DFT (r2SCAN) run on Au2InPd7Sn2 (space group Cm, No. 8) finished: mean bond length between the In site and its 12 nearest neighbours = 2.905 Å